First-principles data

Ti2GaAl (Pmmm), (110) surface, 11.6 Å film by PBE -> workfunction 4.3 eV
ZrTiSi2 (Pmn21), (100) surface, 7.5 Å film by optB88-vdW -> workfunction 4.0 eV